Calculated properties

We ran HSEsol on MoBr3 in Pmmn, orthorhombic (remark: in its own antiferromagnetic order) and found that its net magnetization is 0.00 μB/atom. We ran B3LYP on chalcopyrite ZnGeAs2 in I-42d and found that its bulk modulus B is 60 GPa. We ran r2SCANh on cubic CdF2 and found that its Debye temperature θD is 336 K. Experimentally, it has a Debye temperature of 328.5 K (fluorite, calorimetric). We ran B3LYP on scheelite-type LiGdF4 and found that its ε(0) is 8.0. When Ni2In-type MnPtGa is calculated with revTPSS, the formation energy per atom is -0.50 eV/atom. We ran r2SCANh on antifluorite Na2O and found that its calculated band gap Eg is 3.41 eV. When Li2Pd3B in P4332, cubic is calculated with BLYP, the a is 6.922 angstrom. As measured, Li2Pd3B (P4332) has a = 6.753 Å (filled β-Mn type). When cerussite (PbCO3) is calculated with r2SCAN, the calculated band gap Eg is 3.82 eV. In the lab, PbCO3 (Pnma) shows a band gap of 4.4 eV.